Simulation summary

rhombohedral Ga2Se2Te in R3m by DFT (LDA) => density of states N(E) averaged over approximately EF ± 0.2 eV 0.298 states/eV per atom